| Formula | System | Theory | ∫(ρ↑ − ρ↓) dV over the atom's Voronoi cell [electrons] |
|---|---|---|---|
| c-Si | Te–vacancy pair (V_Si–Te_Si), charge +1, spin 1/2, about Cs symmetry, nucleus: Si with 4 Si at 2.36 Å, 3.81 Å from the atom with the most spin | r2SCAN on HSE06 geometries | 0.036 |